Calculations on tetragonal Br4 Cu1 Tl2 [P4/mmm] with r2SCAN meta-GGA yield a mass density of 5.40 g/cm3, a decomposition energy (negative if stable) of 13 meV per atom and a cohesion energy of 2.65 eV per atom.
With r²SCAN+rVV10, we obtain for Mg2HgZn2Se5 [I-4m2] a mass density of 5.13 g/cm3, a decomposition energy (negative if stable) of 27 meV per atom and a cohesion energy of 3.06 eV per atom.